First-principles data

SnVS$_2$Se$_2$ (Cm), $\mathrm{N_{Se}}$ (next to 1 Sn and 2 V), on 1 of 12 sublattice sites by HSE06+D3(BJ) => M$_{tot}$ per cell 5.268 μB, maximum spin magnetic moment on a single atom 1.463 μB
V$_2$Bi$_4$O$_{11}$ (P-1), $\mathrm{Vac_{O}}$ (q = 0) (site 5 of 6), 34-atom simulation cell by r2SCAN+D3(BJ) => M$_{tot}$ per cell 2 μB, maximum spin magnetic moment on a single atom 1.462 μB
HfMnAs$_2$O$_8$ (I-4m2), $\mathrm{S_{O}}$ (2-fold site), on 1 of 24 sublattice sites by DFT (r2SCAN) (remark: not the ground state) => M$_{tot}$ per cell 15 μB, maximum spin magnetic moment on a single atom 4.454 μB
Cs$_2$Sr$_2$AsBi (P4mm), $\mathrm{As_{i}}$ (q = 0), 24-atom simulation cell by r2SCAN+D3(BJ) => M$_{tot}$ per cell 1 μB, maximum spin magnetic moment on a single atom 0.218 μB